DFT results

Within transition-state theory on RPBE//r²SCAN+rVV10, the reaction O-AlEt2* + H2O → O-AlEt(OH)* + C2H6 (co-reactant's ligand exchange; following O-H* + AlEt3 → O-AlEt2* + C2H6; the grafted Al is bonded to one O and one OH of the surface) on SiO2(101) surface (α-cristobalite) bearing 4.9 OH/nm² as single silanols (1.63 nm² slab cell) (remark: r2SCAN+rVV10 missed its lab check on barriers) is found to have a log10 of the rate constant of crossing the barrier in s⁻¹ (from the adsorbed state, 400 °C) of 7.8.

The reaction O-H* + HfCp2Me2 → O-Hf(C5H5)2Me* + CH4 (first ligand exchange) on hydroxylated m-HfO2(-111), OH_t = 2.3 nm⁻² and OH_br = 2.3 nm⁻² (t = terminal, br = bridging) (1.31 nm² slab cell) was studied in transition-state theory on HSE06-D3(BJ)//r²SCAN+rVV10 (remark: r2SCAN+rVV10 missed its lab check on barriers), where its log10 of the rate constant of crossing the barrier in s⁻¹ (from the adsorbed state, 100 °C) equals 8.8, its log10 of the rate constant of crossing the barrier in s⁻¹ (from the adsorbed state, 200 °C) equals 9.6, its log10 of the rate constant of crossing the barrier in s⁻¹ (from the adsorbed state, 300 °C) equals 10.2 and its log10 of the rate constant of crossing the barrier in s⁻¹ (from the adsorbed state, 400 °C) equals 10.6.

Within transition-state theory on HSE06-D3(BJ)//r²SCAN+rVV10 with a ωB97M-V cluster correction, the etch step I(g) → I (on the site's own Ge), with the surface's Ge-I parted (the first reaction of I• near the Ge-Si back bond of (*Si)GeI3) on Si(111) terminated with one H per outermost Si atom (lateral cell area of 1.15 nm²) (remark: r2SCAN+rVV10 missed its lab check on barriers; a barrierless path may exist; another bond may react more easily; its electronic state is in doubt; semilocal DFT tends to lower or remove radicals' barriers) is found to have a log10 of the rate constant of crossing the barrier in s⁻¹ (from the adsorbed state, 25 °C) of -11.5, a log10 of the rate constant of crossing the barrier in s⁻¹ (from the adsorbed state, 250 °C) of -1.1 and a log10 of the rate constant of crossing the barrier in s⁻¹ (from the adsorbed state, 600 °C) of 4.4.

The ligand transfer F* + BCl3 → Cl* + BFCl2, which hands Cl to a top Hf atom (originally bonded to 6 F) on amorphous HfF4 (1.39 nm² cell) was studied in transition-state theory on HSE06-D3(BJ)//r²SCAN+rVV10 (remark: r2SCAN+rVV10 missed its lab check on barriers; a ligand has nearly transferred in the adsorbed state; a lower path may exist; much of the barrier may be the way back from a partly reacted state; one site of one small amorphous model), where its log10 of the rate constant of crossing the barrier in s⁻¹ (from the adsorbed state, 150 °C) equals 11.5, its log10 of the rate constant of crossing the barrier in s⁻¹ (from the adsorbed state, 250 °C) equals 11.9 and its log10 of the rate constant of crossing the barrier in s⁻¹ (from the adsorbed state, 350 °C) equals 12.1.